| compound | symmetry | case | functional | remark | result |
|---|---|---|---|---|---|
| monoclinic ZrO2 | P21/c | Bi on Zr's site, in its lowest form at each charge | DD-r2SCAN | not checked against measurements | lowest principal value of the elastic dipole (positive if it expands the crystal) (charge -1, Fermi level at the valence band top) 11.0 eV; middle principal value of the elastic dipole (positive if it expands the crystal) (charge -1, Fermi level at the valence band top) 15.5 eV; highest principal value of the elastic dipole (positive if it expands the crystal) (charge -1, Fermi level at the valence band top) 18.7 eV |
| 4H-CSi | - | substitutional Ag impurity at the Si site, most stable configuration of each charge state | DD-r2SCAN | not checked against measurements | lowest principal value of the elastic dipole (positive if it expands the crystal) (charge 0) 12.9 eV; middle principal value of the elastic dipole (positive if it expands the crystal) (charge 0) 12.9 eV; highest principal value of the elastic dipole (positive if it expands the crystal) (charge 0) 13.2 eV |